Computed values

At the rev-vdW-DF2 level, RuF₅* dissociation to RuF₄* + F* on the RuAl(110) surface exposing both Al and Ru (remark: it probably has a faster way to split; further bonds break past the saddle) shows a Ru-F distance in the transition state (breaking bond) of 2.27 Å, a magnitude of the transition state's imaginary frequency (rigid slab) of 259 cm-1, a net Bader charge on the adsorbate in the transition state of -2.52 e and a zero-point correction to the forward barrier of -0.04 eV.